Computed values

When the reaction O-SiH2I* + N2O → O-SiHI(OH)* + N2 (oxidant's insertion; following O-H* + SiH2I2 → O-SiH2I* + HI; the grafted Si is bonded to one O of the surface) on α-cristobalite SiO2(101) with 4.9 single silanols per nm² (1.63 nm² cell) is calculated with HSE06-D3(BJ)//r2SCAN+rVV10 (remark: not checked against measurements), the transition-state energy above the adsorbed reactants is 2.04 eV, the TS energy relative to isolated reactants is 1.74 eV, the reverse activation energy relative to the adsorbed products is 6.09 eV and the overall barrier height including desorption, max(E_j − E_i) over all states i and later states j is 2.04 eV.
When the etch step (*Si)3SiBr + MeOH(g) → (*Si)3Si(OCH3) + HBr(g) (MeOH replacing Br) on Si(111) surface with each topmost Si atom bonded to one Br atom (1.15 nm² slab model) is calculated with HSE06-D3(BJ)//r2SCAN+rVV10 with a CCSD(T) cluster correction (remark: r2SCAN+rVV10 missed its lab check on barriers), the intrinsic activation barrier (referenced to the adsorbed reactants) is 2.61 eV, the TS energy relative to isolated reactants is 2.39 eV, the reverse activation energy relative to the adsorbed products is 2.48 eV and the maximum energy increase from any state to any later state along the reaction path, counting desorption is 2.61 eV.